First-principles data

| Crystal | System | Method | Remark | XPS chemical shift of Hf 4f7/2 from the substrate component [eV] |
|---|---|---|---|---|
| hydroxylated monoclinic HfO2(-111), with 2.3 terminal OH and 2.3 bridging OH per nm² | surface Hf atom (bonded to 5 O, and to F of the adsorbate; 2.0 Å below the adsorbate-free surface's top heavy atom) beside reacted NF3 (split into FN (on O) and 2 × F (on Hf)), coverage 0.76 per nm² | PBEsol ΔSCF on r2SCAN+rVV10 geometries | its lab check passed, but had no case like this; other products may be lower; less sure for a transition metal in a compound | 0.41 |